First-principles data

We ran PET-OMat-S (machine-learned potential) on KSbTe2 (R3m, No. 160) and found that its elastic constant C44 is 12.97 GPa, its Poisson's ratio (Hill average) is 0.291, its longitudinal speed of sound in a polycrystal is 2.971 km/s, its transverse speed of sound in a polycrystal is 1.613 km/s and its elastic Debye temperature is 161.1 K.
When Cu4Fe3Ni (P-4m2) is calculated with SevenNet-l3i5 (machine-learned potential), the elastic constant C44 is 90.76 GPa, the Poisson's ratio (Hill average) is 0.353, the longitudinal speed of sound in a polycrystal is 4.990 km/s, the transverse speed of sound in a polycrystal is 2.378 km/s and the elastic Debye temperature is 351.8 K.
We ran PET-MAD-S 1.6 (machine-learned potential) on francium potassium gold antimonide (FrK2Au3Sb2) (R-3m, No. 166) and found that its elastic constant C44 is 13.91 GPa, its Poisson's ratio (Hill average) is 0.318, its longitudinal speed of sound in a polycrystal is 2.281 km/s, its transverse speed of sound in a polycrystal is 1.177 km/s and its elastic Debye temperature is 122.3 K.
When molybdenum iridium nickel silicide (Mo3Ir2NiSi3) (P3m1, No. 156) is calculated with PET-OMat-S (machine-learned potential), the elastic constant C44 is 41.65 GPa, the Poisson's ratio (Hill average) is 0.418, the longitudinal speed of sound in a polycrystal is 4.912 km/s, the transverse speed of sound in a polycrystal is 1.840 km/s and the elastic Debye temperature is 246.0 K.
We ran MACE-MPA-0 (machine-learned potential) on Al4InAs4Sb (R3m, No. 160) and found that its elastic constant C44 is 23.84 GPa, its Poisson's ratio (Hill average) is 0.314, its Vickers hardness (empirical estimate) is 4.120 GPa, its longitudinal speed of sound in a polycrystal is 4.913 km/s, its transverse speed of sound in a polycrystal is 2.558 km/s and its elastic Debye temperature is 288.9 K.
We ran PET-OMat-S (machine-learned potential) on NiBa2O3F (P4/nmm, No. 129) and found that its elastic constant C44 is 34.33 GPa, its Poisson's ratio (Hill average) is 0.294, its longitudinal speed of sound in a polycrystal is 4.621 km/s, its transverse speed of sound in a polycrystal is 2.494 km/s and its elastic Debye temperature is 327.9 K.
When Hg4STe3 (P3m1, No. 156) is calculated with DFT (r2SCAN), the elastic constant C44 is 10.84 GPa, the Poisson's ratio (Hill average) is 0.371, the longitudinal speed of sound in a polycrystal is 2.798 km/s, the transverse speed of sound in a polycrystal is 1.266 km/s and the elastic Debye temperature is 132.2 K.
When Al2AgAuO4 (P-6m2) is calculated with SevenNet-l3i5 (machine-learned potential), the elastic constant C44 is 21.96 GPa and the Poisson's ratio (Hill average) is 0.343.
We ran EAM (force field) on intermetallic FePd2Au (R-3m, No. 166) and found that its elastic constant C44 is 39.58 GPa, its Poisson's ratio (Hill average) is 0.381, its longitudinal speed of sound in a polycrystal is 4.198 km/s, its transverse speed of sound in a polycrystal is 1.840 km/s and its elastic Debye temperature is 253.0 K.
When intermetallic K2Cu (P6/mmm, No. 191) is calculated with AM05, the elastic constant C44 is 1.90 GPa.
We ran SevenNet-l3i5 (machine-learned potential) on intermetallic Zr6NiIn2 (P-62m, No. 189) and found that its elastic constant C44 is 31.20 GPa, its Poisson's ratio (Hill average) is 0.384, its longitudinal speed of sound in a polycrystal is 4.207 km/s, its transverse speed of sound in a polycrystal is 1.823 km/s and its elastic Debye temperature is 219.4 K.
We ran MACE-MPA-0 (machine-learned potential) on Cd2GeSe4 (I-42m) and found that its elastic constant C44 is 17.80 GPa, its Poisson's ratio (Hill average) is 0.299, its longitudinal speed of sound in a polycrystal is 2.890 km/s, its transverse speed of sound in a polycrystal is 1.548 km/s and its elastic Debye temperature is 165.7 K.
When Lu4Pd5In (P4/mmm) (on the lattice of Sc4Pd5In) is calculated with SevenNet-l3i5 (machine-learned potential), the elastic constant C44 is 31.51 GPa, the Poisson's ratio (Hill average) is 0.423, the longitudinal speed of sound in a polycrystal is 3.906 km/s, the transverse speed of sound in a polycrystal is 1.430 km/s and the elastic Debye temperature is 183.4 K.
We ran PET-OMAD-S (machine-learned potential) on Nb2HfSi2C5 (R3m, No. 160) and found that its elastic constant C44 is 37.54 GPa, its Poisson's ratio (Hill average) is 0.343, its longitudinal speed of sound in a polycrystal is 6.619 km/s, its transverse speed of sound in a polycrystal is 3.240 km/s and its elastic Debye temperature is 462.1 K.
When intermetallic RuNiAl (P3m1, No. 156) is calculated with PET-OMat-S (machine-learned potential), the elastic constant C44 is 75.54 GPa, the Poisson's ratio (Hill average) is 0.304, the longitudinal speed of sound in a polycrystal is 5.970 km/s, the transverse speed of sound in a polycrystal is 3.166 km/s and the elastic Debye temperature is 444.8 K.
We ran PET-OMat-S (machine-learned potential) on intermetallic Co4ZnGa3 (R-3m, No. 166) and found that its elastic constant C44 is 69.69 GPa, its Poisson's ratio (Hill average) is 0.298, its longitudinal speed of sound in a polycrystal is 5.596 km/s, its transverse speed of sound in a polycrystal is 3.001 km/s and its elastic Debye temperature is 436.8 K.